Calculated properties

FeOsO4 in I4_1md, T = 300 K by r²SCAN+U -> intragranular κ_lat along the a axis (grain size 100 nm) 8.8 W m-1 K-1, lattice thermal conductivity along the b axis within a single 100 nm grain 8.8 W m-1 K-1, lattice thermal conductivity along the c axis within a single 100 nm grain 9.1 W m-1 K-1